Relaxed structures from a DFT study of atomic H adsorbed on Si-terminated TaSi2(10-12) precovered with 15.7 F per nm²

They can include metastable forms and reference structures, such as a clean host or a free molecule. Learned potentials proposed many of the starting structures, and made any amorphous part.

A slab (F24HSi60Ta27), relaxed in rev-vdW-DF2 with the first 45 atoms held:
112
Lattice="14.3049 0 0 -4.6427 10.6756 0 0 0 22.5" pbc="T T F"
Si 10.787 1.638 6
Si 6.519 2.264 6.038
Si -0.298 5.197 6
Si 9.74 5.822 6.038
Si 2.923 8.755 6
Si -1.344 9.381 6.038
Si 13.721 0.529 6.488
Si 2.636 4.087 6.488
Si 5.857 7.646 6.488
Ta 8.317 0.564 6.88
Si 4.068 1.101 6.86
Ta 11.538 4.123 6.88
Si 7.289 4.66 6.86
Ta 0.454 7.681 6.88
Si 10.509 8.218 6.86
Ta 0.257 3.004 7.31
Ta 3.478 6.563 7.31
Ta 6.698 10.121 7.31
Ta 1.67 0.107 7.74
Ta 4.891 3.665 7.74
Ta 8.112 7.224 7.74
Si 9.069 3.049 7.759
Si -2.015 6.607 7.759
Si 1.205 10.166 7.759
Si 12.182 1.921 8.132
Si 1.098 5.48 8.132
Si 4.319 9.038 8.132
Si 6.761 2.045 8.581
Si 2.493 2.671 8.62
Si 9.981 5.604 8.581
Si 5.714 6.229 8.62
Si -1.103 9.162 8.581
Si 8.935 9.788 8.62
Si 9.695 0.936 9.069
Si -1.389 4.494 9.069
Si 1.831 8.053 9.069
Si 0.042 1.508 9.442
Si 3.263 5.067 9.442
Si 6.483 8.625 9.442
Ta 4.291 0.971 9.461
Ta 7.512 4.53 9.461
Ta 10.733 8.088 9.461
Ta 10.536 3.411 9.891
Ta -0.548 6.97 9.891
Ta 2.672 10.528 9.891
Ta 11.929 0.515 10.288
Si 5.023 3.449 10.347
Ta 0.859 4.083 10.31
Ta 4.088 7.653 10.308
Si -2.832 10.57 10.342
Si 8.281 7.024 10.358
Si 8.18 2.357 10.73
Si 11.386 5.884 10.706
Si 0.301 9.46 10.661
Si 2.744 2.467 11.178
Si 5.928 6.032 11.191
Si 9.187 9.59 11.205
Si 12.795 3.09 11.271
Si 1.698 6.639 11.251
Si 4.926 10.238 11.256
Si 8.905 4.925 11.593
Si -2.232 8.48 11.607
Si 5.7 1.383 11.675
Ta 6.766 8.509 11.929
Ta 0.337 1.38 11.984
Ta 3.517 4.919 11.968
Si 10.357 1.911 12.07
Si 2.466 9.002 12.084
Si -0.793 5.49 12.185
Ta 3.361 0.185 12.394
Ta 6.648 3.852 12.407
Ta 9.82 7.33 12.443
Ta 11.099 4.414 12.833
Ta -0.001 8.069 12.785
Ta 7.939 0.988 12.89
Si 12.383 0.834 12.99
Si 4.49 8.011 13.003
Si 1.253 4.62 13.183
Si 7.136 6.394 13.514
F 0.856 2.972 13.609
F 3.947 6.469 13.6
F 7.255 9.979 13.614
Si 1.074 10.368 13.61
Si -2.188 6.76 13.743
F 3.507 1.734 14.022
Si 3.888 3.387 14.017
Si -3.877 10.564 14.042
F 9.919 8.947 14.126
F 8.729 6.625 14.243
H -1.274 8.124 14.156
F -2.257 10.204 14.376
F 5.484 3.189 14.465
Si 8.074 3.649 14.514
F 9.651 4.244 14.523
Si 4.073 9.79 14.603
F 12.09 1.453 14.727
F 0.948 7.362 14.683
F 8.45 2.026 14.856
F 6.335 6.469 14.927
Si 12.149 3.225 15.026
F 5.589 0.247 15.133
Si 1.323 5.832 15.266
F -2.204 6.428 15.344
F 0.324 0.374 15.498
F 3.243 3.666 15.464
F -0.675 3.268 15.622
F 3.012 9.09 15.607
F 5.351 10.018 15.553
F 7.635 4.094 15.977
F 2.706 6.143 15.967
F 11.218 3.181 16.323
F 0.267 5.623 16.422

A slab (F24HSi60Ta27), relaxed in rev-vdW-DF2 with the first 45 atoms held:
112
Lattice="14.3049 0 0 -4.6427 10.6756 0 0 0 22.5" pbc="T T F"
Si 10.787 1.638 6
Si 6.519 2.264 6.038
Si -0.298 5.197 6
Si 9.74 5.822 6.038
Si 2.923 8.755 6
Si -1.344 9.381 6.038
Si 13.721 0.529 6.488
Si 2.636 4.087 6.488
Si 5.857 7.646 6.488
Ta 8.317 0.564 6.88
Si 4.068 1.101 6.86
Ta 11.538 4.123 6.88
Si 7.289 4.66 6.86
Ta 0.454 7.681 6.88
Si 10.509 8.218 6.86
Ta 0.257 3.004 7.31
Ta 3.478 6.563 7.31
Ta 6.698 10.121 7.31
Ta 1.67 0.107 7.74
Ta 4.891 3.665 7.74
Ta 8.112 7.224 7.74
Si 9.069 3.049 7.759
Si -2.015 6.607 7.759
Si 1.205 10.166 7.759
Si 12.182 1.921 8.132
Si 1.098 5.48 8.132
Si 4.319 9.038 8.132
Si 6.761 2.045 8.581
Si 2.493 2.671 8.62
Si 9.981 5.604 8.581
Si 5.714 6.229 8.62
Si -1.103 9.162 8.581
Si 8.935 9.788 8.62
Si 9.695 0.936 9.069
Si -1.389 4.494 9.069
Si 1.831 8.053 9.069
Si 0.042 1.508 9.442
Si 3.263 5.067 9.442
Si 6.483 8.625 9.442
Ta 4.291 0.971 9.461
Ta 7.512 4.53 9.461
Ta 10.733 8.088 9.461
Ta 10.536 3.411 9.891
Ta -0.548 6.97 9.891
Ta 2.672 10.528 9.891
Ta 11.935 0.508 10.294
Si 5.027 3.437 10.343
Ta 0.851 4.095 10.316
Si 8.282 7.02 10.297
Ta 4.084 7.647 10.314
Si -2.83 10.573 10.35
Si 8.177 2.344 10.733
Si 11.397 5.899 10.722
Si 0.288 9.451 10.687
Si 2.76 2.481 11.182
Si 5.928 6.043 11.198
Si 4.925 10.235 11.246
Si 12.8 3.109 11.264
Si 1.702 6.646 11.265
Si 9.223 9.633 11.288
Si 8.928 4.93 11.619
Si -2.246 8.509 11.627
Si 5.686 1.366 11.686
Ta 6.823 8.539 11.938
Ta 0.354 1.428 11.997
Ta 3.549 4.924 11.961
Si 10.358 1.918 12.09
Si -0.803 5.489 12.131
Si 2.454 9.006 12.098
Ta 9.786 7.321 12.347
Ta 3.333 0.223 12.393
Ta 6.637 3.839 12.388
Ta 0.002 8.004 12.788
Ta 7.919 0.944 12.881
Ta 11.138 4.458 12.87
Si 12.404 0.868 13.012
Si 4.531 7.978 12.987
Si 1.261 4.629 13.109
Si 7.269 6.351 13.301
F 0.804 3.031 13.588
F 4.041 6.437 13.637
F 7.209 10.023 13.595
Si 1 10.285 13.613
Si 3.861 3.394 14.024
F 3.486 1.743 14.073
Si 0.872 0.275 14.289
F -2.284 10.117 14.32
F 5.462 3.184 14.444
H 1.043 7.494 14.373
F 10.285 7.499 14.449
Si 8.021 3.608 14.539
F -1.483 7.539 14.495
F 9.532 4.329 14.572
Si -2.712 6.377 14.571
Si 4.065 9.756 14.586
F 12.159 1.455 14.765
F 8.497 2.001 14.815
F 7.078 6.495 14.913
F 9.567 9.83 14.909
Si 12.074 3.228 15.041
Si 1.183 6.03 14.979
F 5.675 0.264 15.106
F 1.1 1.259 15.528
F 3.254 3.765 15.458
F 2.996 9.039 15.572
F 5.328 9.987 15.554
F -0.778 3.394 15.677
F 2.488 6.293 15.843
F 7.525 3.946 16.01
F -0.024 5.955 16.015
F 11.508 6.169 16.15
F 11.093 3.098 16.294

A slab (F24HSi60Ta27), relaxed in rev-vdW-DF2 with the first 45 atoms held:
112
Lattice="14.3049 0 0 -4.6427 10.6756 0 0 0 22.5" pbc="T T F"
Si 10.787 1.638 6
Si 6.519 2.264 6.038
Si -0.298 5.197 6
Si 9.74 5.822 6.038
Si 2.923 8.755 6
Si -1.344 9.381 6.038
Si 13.721 0.529 6.488
Si 2.636 4.087 6.488
Si 5.857 7.646 6.488
Ta 8.317 0.564 6.88
Si 4.068 1.101 6.86
Ta 11.538 4.123 6.88
Si 7.289 4.66 6.86
Ta 0.454 7.681 6.88
Si 10.509 8.218 6.86
Ta 0.257 3.004 7.31
Ta 3.478 6.563 7.31
Ta 6.698 10.121 7.31
Ta 1.67 0.107 7.74
Ta 4.891 3.665 7.74
Ta 8.112 7.224 7.74
Si 9.069 3.049 7.759
Si -2.015 6.607 7.759
Si 1.205 10.166 7.759
Si 12.182 1.921 8.132
Si 1.098 5.48 8.132
Si 4.319 9.038 8.132
Si 6.761 2.045 8.581
Si 2.493 2.671 8.62
Si 9.981 5.604 8.581
Si 5.714 6.229 8.62
Si -1.103 9.162 8.581
Si 8.935 9.788 8.62
Si 9.695 0.936 9.069
Si -1.389 4.494 9.069
Si 1.831 8.053 9.069
Si 0.042 1.508 9.442
Si 3.263 5.067 9.442
Si 6.483 8.625 9.442
Ta 4.291 0.971 9.461
Ta 7.512 4.53 9.461
Ta 10.733 8.088 9.461
Ta 10.536 3.411 9.891
Ta -0.548 6.97 9.891
Ta 2.672 10.528 9.891
Ta 11.916 0.516 10.289
Si 5.027 3.451 10.314
Ta 0.848 4.103 10.338
Si 8.301 7.014 10.322
Ta 4.066 7.617 10.264
Si -2.821 10.571 10.335
Si 0.292 9.438 10.699
Si 8.172 2.316 10.768
Si 11.388 5.923 10.796
Si 2.772 2.527 11.207
Si 5.933 6.073 11.151
Si 9.213 9.638 11.161
Si 12.796 3.108 11.268
Si 1.685 6.649 11.285
Si 4.913 10.224 11.281
Si -2.244 8.527 11.646
Si 5.69 1.384 11.695
Si 8.921 4.965 11.666
Ta 3.577 4.983 11.915
Ta 6.814 8.529 11.928
Ta 0.358 1.423 11.969
Si 10.319 1.914 12.112
Si 2.527 9.033 12.142
Si -0.782 5.464 12.171
Ta 6.59 3.845 12.329
Ta 3.317 0.27 12.377
Ta 9.739 7.431 12.459
Ta -0.008 7.963 12.814
Ta 11.133 4.396 12.884
Ta 7.924 0.873 12.956
Si 12.398 0.852 12.969
Si 4.581 7.958 12.979
Si 1.369 4.462 13.082
Si 7.196 6.347 13.302
Si 0.911 10.248 13.468
F 4.017 6.454 13.602
F 7.236 9.994 13.585
F 0.878 2.907 13.651
Si 4.464 3.338 13.803
Si 0.81 0.029 14.052
F 3.698 1.815 14.061
F 9.749 9.205 14.091
H 1.062 7.449 14.363
F -2.246 10.2 14.368
Si 7.823 3.652 14.537
F -1.571 7.489 14.54
F 9.368 4.37 14.552
F 10.186 7.013 14.575
F 6.127 0.536 14.714
F 12.162 1.399 14.729
Si -2.632 6.178 14.684
F 8.447 2.091 14.818
F 4.516 8.463 14.815
Si 1.193 5.944 14.868
F 7.114 6.499 14.923
Si 11.987 3.135 15.041
Si 4.209 10.164 15.089
F 4.287 3.833 15.323
F 0.458 0.586 15.506
F -0.87 3.331 15.688
F 2.495 6.166 15.758
F 5.586 10.546 15.801
F -0.01 5.845 15.913
F 7.349 3.957 16.025
F 10.987 2.976 16.273
F 11.668 5.995 16.268
F 3.186 9.948 16.301

A slab (F24HSi60Ta27), relaxed in rev-vdW-DF2 with the first 45 atoms held:
112
Lattice="14.3049 0 0 -4.6427 10.6756 0 0 0 22.5" pbc="T T F"
Si 10.787 1.638 6
Si 6.519 2.264 6.038
Si -0.298 5.197 6
Si 9.74 5.822 6.038
Si 2.923 8.755 6
Si -1.344 9.381 6.038
Si 13.721 0.529 6.488
Si 2.636 4.087 6.488
Si 5.857 7.646 6.488
Ta 8.317 0.564 6.88
Si 4.068 1.101 6.86
Ta 11.538 4.123 6.88
Si 7.289 4.66 6.86
Ta 0.454 7.681 6.88
Si 10.509 8.218 6.86
Ta 0.257 3.004 7.31
Ta 3.478 6.563 7.31
Ta 6.698 10.121 7.31
Ta 1.67 0.107 7.74
Ta 4.891 3.665 7.74
Ta 8.112 7.224 7.74
Si 9.069 3.049 7.759
Si -2.015 6.607 7.759
Si 1.205 10.166 7.759
Si 12.182 1.921 8.132
Si 1.098 5.48 8.132
Si 4.319 9.038 8.132
Si 6.761 2.045 8.581
Si 2.493 2.671 8.62
Si 9.981 5.604 8.581
Si 5.714 6.229 8.62
Si -1.103 9.162 8.581
Si 8.935 9.788 8.62
Si 9.695 0.936 9.069
Si -1.389 4.494 9.069
Si 1.831 8.053 9.069
Si 0.042 1.508 9.442
Si 3.263 5.067 9.442
Si 6.483 8.625 9.442
Ta 4.291 0.971 9.461
Ta 7.512 4.53 9.461
Ta 10.733 8.088 9.461
Ta 10.536 3.411 9.891
Ta -0.548 6.97 9.891
Ta 2.672 10.528 9.891
Ta 11.918 0.519 10.291
Si 5.039 3.437 10.345
Ta 0.854 4.104 10.338
Si 8.272 7.016 10.334
Ta 4.082 7.656 10.314
Si -2.82 10.575 10.341
Si 8.192 2.353 10.745
Si 11.396 5.872 10.728
Si 0.292 9.465 10.685
Si 2.762 2.467 11.178
Si 5.946 6.028 11.164
Si 1.707 6.654 11.241
Si 9.159 9.614 11.193
Si 12.806 3.115 11.299
Si 4.918 10.238 11.263
Si 8.945 4.925 11.617
Si -2.225 8.51 11.583
Si 5.697 1.371 11.686
Ta 6.762 8.496 11.917
Ta 0.334 1.353 11.986
Ta 3.569 4.918 11.966
Si 10.346 1.949 12.122
Si 2.44 9.009 12.1
Si -0.791 5.505 12.152
Ta 3.357 0.226 12.395
Ta 6.66 3.848 12.405
Ta 9.779 7.36 12.351
Ta 0.001 8.025 12.781
Si 12.391 0.724 12.944
Ta 7.918 0.964 12.903
Si 1.278 4.379 13.003
Ta 11.185 4.492 12.987
Si 4.481 8.02 13.003
Si 7.051 6.345 13.528
H 10.849 6.272 13.558
F 3.923 6.473 13.609
F 7.27 9.888 13.621
F 0.867 2.837 13.653
Si 1.035 10.273 13.664
Si 3.939 3.417 14.041
Si -3.829 10.484 14.015
F 3.46 1.794 14.079
F 10.038 8.848 14.092
F 8.614 6.7 14.196
F 5.526 3.087 14.448
Si 1.098 6.285 14.371
F -1.572 7.625 14.441
F -2.195 10.19 14.364
Si 8.056 3.647 14.533
F 9.614 4.271 14.596
Si 4.046 9.775 14.623
F 12.055 1.319 14.73
Si -2 6.021 14.775
F 8.436 2.02 14.858
F 6.254 6.445 14.94
Si 12.079 3.035 15.03
F 5.619 0.222 15.166
F 0.338 0.272 15.466
F 3.375 3.865 15.466
F -0.438 5.758 15.466
F 3.013 9.043 15.63
F 5.335 10.017 15.554
F -0.76 3.116 15.66
F 2.035 6.322 15.664
F 7.575 4.067 15.991
F 11.484 6.266 16.121
F 11.107 2.991 16.296

A slab (F24HSi60Ta27), relaxed in rev-vdW-DF2 with the first 45 atoms held:
112
Lattice="14.3049 0 0 -4.6427 10.6756 0 0 0 22.5" pbc="T T F"
Si 10.787 1.638 6
Si 6.519 2.264 6.038
Si -0.298 5.197 6
Si 9.74 5.822 6.038
Si 2.923 8.755 6
Si -1.344 9.381 6.038
Si 13.721 0.529 6.488
Si 2.636 4.087 6.488
Si 5.857 7.646 6.488
Ta 8.317 0.564 6.88
Si 4.068 1.101 6.86
Ta 11.538 4.123 6.88
Si 7.289 4.66 6.86
Ta 0.454 7.681 6.88
Si 10.509 8.218 6.86
Ta 0.257 3.004 7.31
Ta 3.478 6.563 7.31
Ta 6.698 10.121 7.31
Ta 1.67 0.107 7.74
Ta 4.891 3.665 7.74
Ta 8.112 7.224 7.74
Si 9.069 3.049 7.759
Si -2.015 6.607 7.759
Si 1.205 10.166 7.759
Si 12.182 1.921 8.132
Si 1.098 5.48 8.132
Si 4.319 9.038 8.132
Si 6.761 2.045 8.581
Si 2.493 2.671 8.62
Si 9.981 5.604 8.581
Si 5.714 6.229 8.62
Si -1.103 9.162 8.581
Si 8.935 9.788 8.62
Si 9.695 0.936 9.069
Si -1.389 4.494 9.069
Si 1.831 8.053 9.069
Si 0.042 1.508 9.442
Si 3.263 5.067 9.442
Si 6.483 8.625 9.442
Ta 4.291 0.971 9.461
Ta 7.512 4.53 9.461
Ta 10.733 8.088 9.461
Ta 10.536 3.411 9.891
Ta -0.548 6.97 9.891
Ta 2.672 10.528 9.891
Ta 11.929 0.521 10.306
Ta 0.859 4.09 10.315
Ta 4.063 7.641 10.282
Si 5.041 3.425 10.359
Si 8.272 7.016 10.358
Si -2.817 10.56 10.374
Si 8.161 2.334 10.721
Si 11.388 5.888 10.698
Si 0.295 9.474 10.74
Si 2.739 2.443 11.171
Si 12.791 3.074 11.246
Si 5.951 6.017 11.193
Si 1.696 6.646 11.249
Si 9.159 9.568 11.184
Si 4.944 10.223 11.215
Si 8.904 4.915 11.6
Si 5.68 1.362 11.671
Si -2.181 8.49 11.652
Ta 0.298 1.346 11.974
Ta 3.54 4.926 11.973
Ta 6.721 8.498 11.976
Si 10.302 1.89 12.099
Si 2.431 9.045 12.104
Si -0.866 5.544 12.192
Ta 6.654 3.834 12.407
Ta 9.8 7.329 12.42
Ta 3.39 0.257 12.489
Ta 7.929 0.897 12.848
Ta 11.098 4.383 12.776
Si 4.371 7.47 12.792
Ta 0.055 8.035 12.862
Si 1.193 4.362 12.95
Si 12.341 0.98 13.135
H 4.049 6.052 13.521
Si 7.152 6.319 13.525
F 0.746 2.844 13.665
F 7.291 10.01 13.663
Si 4.571 9.539 13.841
Si -2.463 6.675 13.938
Si -3.994 10.481 14.001
F 3.291 1.929 14.107
Si 3.856 3.531 14.083
F 9.841 8.854 14.096
F 8.714 6.549 14.259
F 5.446 3.156 14.43
Si 1.061 6.194 14.449
F -2.382 10.218 14.393
Si 8.147 3.505 14.477
F 9.725 4.122 14.506
F -1.393 7.863 14.543
Si 0.394 10.523 14.53
F 6.558 0.551 14.611
F 12.153 3.672 14.588
F 8.623 1.911 14.784
F 6.297 6.391 14.912
F 0.903 8.982 14.886
Si 12.248 2.123 15.237
F 2.422 6.546 15.246
F 11.479 6.171 15.432
F 5.097 9.38 15.356
F 0.134 0.173 15.475
F 3.338 3.952 15.532
F 0.075 5.694 15.632
F 4.479 0.317 15.949
F 7.693 3.913 15.949
F 10.952 1.948 16.136
F -0.855 2.379 16.234

A slab (F24Si60Ta27), relaxed in rev-vdW-DF2 with the first 45 atoms held:
111
Lattice="14.3049 0 0 -4.6427 10.6756 0 0 0 22.5" pbc="T T F"
Si 10.787 1.638 6
Si 6.519 2.264 6.038
Si -0.298 5.197 6
Si 9.74 5.822 6.038
Si 2.923 8.755 6
Si -1.344 9.381 6.038
Si 13.721 0.529 6.488
Si 2.636 4.087 6.488
Si 5.857 7.646 6.488
Ta 8.317 0.564 6.88
Si 4.068 1.101 6.86
Ta 11.538 4.123 6.88
Si 7.289 4.66 6.86
Ta 0.454 7.681 6.88
Si 10.509 8.218 6.86
Ta 0.257 3.004 7.31
Ta 3.478 6.563 7.31
Ta 6.698 10.121 7.31
Ta 1.67 0.107 7.74
Ta 4.891 3.665 7.74
Ta 8.112 7.224 7.74
Si 9.069 3.049 7.759
Si -2.015 6.607 7.759
Si 1.205 10.166 7.759
Si 12.182 1.921 8.132
Si 1.098 5.48 8.132
Si 4.319 9.038 8.132
Si 6.761 2.045 8.581
Si 2.493 2.671 8.62
Si 9.981 5.604 8.581
Si 5.714 6.229 8.62
Si -1.103 9.162 8.581
Si 8.935 9.788 8.62
Si 9.695 0.936 9.069
Si -1.389 4.494 9.069
Si 1.831 8.053 9.069
Si 0.042 1.508 9.442
Si 3.263 5.067 9.442
Si 6.483 8.625 9.442
Ta 4.291 0.971 9.461
Ta 7.512 4.53 9.461
Ta 10.733 8.088 9.461
Ta 10.536 3.411 9.891
Ta -0.548 6.97 9.891
Ta 2.672 10.528 9.891
Ta 11.928 0.509 10.285
Si 5.022 3.447 10.344
Ta 0.86 4.073 10.3
Si 8.269 7.02 10.339
Ta 4.083 7.648 10.307
Si -2.826 10.568 10.339
Si 8.181 2.362 10.727
Si 11.375 5.882 10.71
Si 0.311 9.465 10.656
Si 2.746 2.468 11.179
Si 5.926 6.035 11.193
Si 1.701 6.636 11.242
Si 9.193 9.611 11.194
Si 12.808 3.076 11.278
Si 4.929 10.239 11.264
Si 8.901 4.941 11.605
Si 5.698 1.389 11.671
Si -2.22 8.477 11.652
Ta 6.773 8.507 11.926
Ta 0.354 1.376 11.985
Ta 3.516 4.917 11.974
Si 10.364 1.886 12.068
Si -0.761 5.464 12.143
Si 2.474 9.001 12.078
Ta 3.373 0.186 12.38
Ta 6.643 3.852 12.401
Ta 9.751 7.362 12.411
Ta 0.047 8.058 12.747
Ta 11.102 4.38 12.831
Ta 7.936 1.009 12.888
Si 12.403 0.822 12.992
Si 4.496 7.994 12.992
Si 1.257 4.62 13.19
Si 7.144 6.386 13.511
F 0.855 2.976 13.61
F 3.939 6.47 13.616
Si -2.272 6.663 13.569
F 7.265 9.967 13.61
Si 1.088 10.349 13.601
F 3.483 1.73 14.036
Si 3.888 3.38 14.021
Si -3.823 10.531 14.028
F 9.91 8.938 14.121
F 8.727 6.62 14.251
F -2.204 10.098 14.335
F 5.482 3.149 14.464
Si 8.056 3.644 14.516
F 9.637 4.212 14.525
Si 4.073 9.787 14.571
F 12.096 1.43 14.734
F 0.798 7.386 14.683
F 8.409 2.016 14.868
F 6.332 6.479 14.918
Si 12.141 3.201 15.016
F -1.919 7.257 15.049
F 5.574 0.141 15.152
Si 1.186 5.839 15.269
F 0.43 0.365 15.491
F 3.263 3.698 15.467
F 5.347 10.021 15.527
F -0.681 3.244 15.61
F 3.024 9.057 15.568
F 7.618 4.1 15.976
F 2.538 6.171 16.015
F 11.218 3.169 16.321
F 0.076 5.639 16.377
